Sb2Br9 (space group #164) by r2SCAN+rVV10 -> worst-axis resistivity scaling figure of merit ρ0 × λ 359 ×10⁻¹⁶ Ω m²
ZrV4Ru5 (space group #123) by r2SCAN meta-GGA -> worst-axis resistivity scaling figure of merit ρ0 × λ 33.1 ×10⁻¹⁶ Ω m²